DFT results

the reaction Al(hfac)Cl2* → AlCl2* + hfac* on Al-terminated θ-CuAl2(001) (hfac: hexafluoroacetylacetonate) was studied in RPBE//rev-vdW-DF2 (remark: DFT didn't follow the whole path), where its forward activation barrier from the adsorbed reactant equals 0.69 eV and its apparent activation energy relative to the gas-phase reactant equals -0.08 eV.

the reaction star-C4* → CCC* + C* on Si-terminated PtSi(011) (axes b < a < c) (star-C4: three bare carbon atoms around a fourth) was studied in r2SCAN+rVV10//rev-vdW-DF2 (remark: the same calculation in rev-vdW-DF2 missed its lab check; the surface itself rearranges), where its forward activation barrier from the adsorbed reactant equals 0.69 eV.